ferroelectric LiNbO3 (R3c): calculated and measured properties

Shear modulus
- calculated, optB88-vdW: 65.8 GPa
- calculated, PW91: 41.91 GPa
- calculated, r²SCAN: 67 GPa
- calculated, WC: 66.39 GPa
- calculated, HSE: 65.4 GPa
- calculated, r2SCAN+rVV10: 70 GPa
- calculated, DFT-LDA: 75.1 GPa
- calculated, revPBE+D3: 63.1 GPa
- calculated, HSE06+D3: 75.4 GPa
- calculated, GGA-PBE: 55.19 GPa
- calculated, BEEF-vdW: 50.5 GPa
- calculated, PBE+D3: 63.4 GPa
- calculated, PBE0: 65.9 GPa
- calculated, MACE-MPA-0+D3(BJ) (machine-learned potential): 51.74 GPa
- measured: 66.86 GPa (trigonal, single crystal, 298 K, Hill average of single-crystal constants, adiabatic, ultrasonic pulse)
- measured: 68 GPa

Lattice thermal conductivity at 300 K
- calculated, Boltzmann equation in the hybrid HSE06, by the Boltzmann equation in HSE06: 4.03 W/(m K)
- calculated, Boltzmann equation in the hybrid HSE06: 4.03 W/(m K)
- calculated, PET-OMat-S (machine-learned potential): 3.401 W/(m K)
- calculated, GGA-PBEsol: 4.124 W/(m K)
- calculated, Boltzmann equation in r2SCAN: 4.58 W/(m K)
- calculated, PET-OMat-S+D3(BJ) (machine-learned potential): 4.683 W/(m K)
- calculated, PET-OMAD-S (machine-learned potential): 4.238 W/(m K)
- calculated, r²SCAN: 4.562 W/(m K)
- measured: 4.2 W/(m K) (thermal conductivity, trigonal, 298 K)

Young's modulus
- calculated, RPBE: 109 GPa
- calculated, WC: 167 GPa
- calculated, optB86b-vdW: 166 GPa
- calculated, PBE0: 166 GPa
- calculated, GGA-PBE: 140.5 GPa
- calculated, r2SCAN+D4: 175 GPa
- calculated, DFT-LDA: 188 GPa
- calculated, GGA-PBEsol: 168.8 GPa
- calculated, HSE: 165 GPa
- calculated, AM05: 153 GPa
- calculated, r²SCAN: 169 GPa
- calculated, PET-MAD-S 1.6 (machine-learned potential): 157.7 GPa
- calculated, PW91: 110.5 GPa
- calculated, HSEsol: 184 GPa
- measured: 170 GPa